First-principles data

We ran r2SCAN on CsGeTaS₅(100) (space group P1̄, #2) (13.2 Å film) and found that its electron affinity χ is 3.79 eV. We ran HSE06 on PtK₂Sb₂(100) (space group Cmcm, #63) (6.9 Å film) and found that its electron affinity χ is 1.58 eV. When Rb₄SSe(101) (space group P4/mmm, #123) (4.5 Å film) is calculated with PBEsol, the electron affinity χ is 1.24 eV. When CdBe₄Te₅(100) (space group I4̄m2, #119) (8.1 Å film) is calculated with r2SCAN, the electron affinity χ is 3.35 eV. We ran PBEsol on the (100) facet of Cs₂UO₄ (cesium monouranate) (space group I4/mmm, #139) (4.4 Å film) and found that its electron affinity χ is 1.85 eV. When Sc₄GeO₈(100) (space group C2/m, #12) (10.1 Å film) is calculated with vdW-DF3-opt2, the electron affinity χ is 4.43 eV. We ran LDA on Zn₂HgTe₃(112̄0) (space group P3m1, #156) (4.4 Å film) and found that its electron affinity χ is 3.41 eV. When VNa₂KSe₄(100) (space group I4̄2m, #121) (11.2 Å film) is calculated with BEEF-vdW, the electron affinity χ is 4.78 eV. When the (10-10) surface of CdHgS2 (space group R-3m) (7.1 Å film) is calculated with r2SCAN, the electron affinity χ is 4.61 eV. When the (100) surface of MgSeO4 (space group I-4) (5.4 Å film) is calculated with r2SCAN, the electron affinity χ is 3.93 eV. We ran LDA on the (100) surface of AlB2P2As (space group C2) (10.3 Å film) and found that its electron affinity χ is 4.40 eV. When ZrCs₂Cl₄Br₂(100) (space group C2/m, #12) (12.8 Å film) is calculated with LDA, the electron affinity χ is 3.08 eV. When InTeS(001) (space group P2₁/c, #14) (13.2 Å film) is calculated with PBEsol+D3(BJ), the electron affinity χ is 5.01 eV. When the (100) facet of In₂S₃ (indium(III) sulfide) (space group P2₁/m, #11) (12.4 Å film) is calculated with HISS, the electron affinity χ is 5.66 eV. We ran HISS+SOC on a sheet of β-As2Te3 (space group R-3m) (1 layer) and found that its electron affinity χ is 4.21 eV. We ran HSEsol on the (010) facet of YAlO₃ (yttrium orthoaluminate) (space group Pmc2₁, #26) (11.3 Å film) and found that its electron affinity χ is 1.92 eV. When Al₂InSb₃(010) (space group Cc, #9) (20.0 Å film) is calculated with HSE06, the electron affinity χ is 3.83 eV. When BiSc₂SbO₈(010) (space group Cmmm, #65) (3.5 Å film) is calculated with r2SCAN, the electron affinity χ is 5.27 eV. When a (001) thin film of ZrLu₂O₅ (about 11 Å thick (on the ordered crystal's own axes), with Y for the outermost Lu) is calculated with HSE12s+SOC, the electron affinity χ is 0.97 eV. We ran PBEsol on the (010) facet of BaNb₂O₆ (barium metaniobate) (space group C2/m, #12) (7.8 Å film) and found that its electron affinity χ is 2.62 eV. When the (100) surface of Ga5P3As2 (space group C2) (8.7 Å film) is calculated with r2SCAN, the electron affinity χ is 3.75 eV. When Sn₂Pb₃Se₂Te₃(112̄0) (space group R3m, #160) (4.4 Å film) is calculated with PBEsol, the electron affinity χ is 3.61 eV. We ran PBEsol on Ba₂PoMnO₆(110) (space group Fm3̄m, #225) (11.6 Å film) (remark: not the ground state) and found that its electron affinity χ is 3.89 eV. We ran HSEsol on GaSiO₃(101̄1) (space group P3̄1m, #162) (10.1 Å film) and found that its electron affinity χ is 3.18 eV.